First-principles data

orthorhombic TiPt5 in Cmmm; HSE06; density of states within about 0.2 eV of the Fermi energy: 0.571 states/eV per atom; polycrystalline shear modulus in the Voigt-Reuss-Hill approximation: 97.33 GPa; Hill-averaged Young's modulus: 259.8 GPa; Poisson's ratio (Voigt–Reuss–Hill average): 0.335; v_L (polycrystal): 4.555 km/s; transverse sound velocity v_t of the polycrystalline aggregate: 2.271 km/s
cubic BaSc2Mg in Fm-3m; SCAN; average volume per atom: 29 Å³/atom
tetragonal Sr4Au2N in I4/mmm; PET-OMat-S (machine-learned potential); average volume per atom: 30 Å³/atom
orthorhombic FeNi5 in Cmmm; GGA-PBEsol; density of states within about 0.2 eV of the Fermi energy: 0.953 states/eV per atom; spin polarisation near the Fermi level: -67.05 %; polycrystalline shear modulus in the Voigt-Reuss-Hill approximation: 110.3 GPa; Hill-averaged Young's modulus: 284.8 GPa; highest spin moment of any atom: 2.805 Bohr magnetons; Poisson's ratio (Voigt–Reuss–Hill average): 0.291
RbCdP in P4/nmm, on the lattice of KCdP; r²SCANh; calculated E_g^dir: 1.497 eV
orthorhombic Hf3TiC2N2 in Cmmm; r²SCAN; heat of formation: -1.5 eV per atom
trigonal Rb4SeSO6 in P3m1; r²SCAN+D3(BJ); average volume per atom: 20 Å³/atom
tetragonal HfIrCu2 in P4/mmm; HSE06; density of states within about 0.2 eV of the Fermi energy: 0.592 states/eV per atom; average Fermi velocity: 4.285 10⁵ m/s
rock-salt CaO in Fm-3m, -1% biaxial strain in the (110) plane; r²SCAN; softest optical mode frequency at q = 0 (negative if unstable): 293.6 cm⁻¹
delafossite YCuO2 in R-3m, under biaxial strain of +1.6% in the (0001) plane; GGA-PBEsol; lattice strain Δd/d_0 of the (0001) planes: -1.039 %
Be3CdSe2Te2 in Fmm2; SG4; average volume per atom: 22 Å³/atom
hexagonal KCdP in P63/mmc; GAM (remark: without LO-TO splitting); highest phonon wavenumber at q = 0 (without LO–TO splitting): 241 cm⁻¹
tetragonal CsMg4PAs2 in P4/mmm, under biaxial strain of -1% in the (100) plane; LDA; softest optical mode frequency at q = 0 (negative if unstable): 50.07 cm⁻¹
tetragonal SrPt2B2N in I4/mmm, 5 GPa; mBEEF; average volume per atom: 13 Å³/atom
tetragonal Hf3NbC2N2 in P4/mmm; GGA-PBEsol; average volume per atom: 12 Å³/atom
monoclinic BaHfBi2O8 in C2/m; r²SCAN; average of the 4 shortest interatomic distances from the Bi site: 2.047 Å